DFT results

## Li2Mn2GaTe5 (space group Cc), (20-1) surface
r²SCAN results
remark: perhaps lowered by a distortion
E_surf: 0.31 J m-2

## BeAs2O6 (space group C2, monoclinic), (20-1) surface
r²SCAN+rVV10 results
E_surf: 0.81 J m-2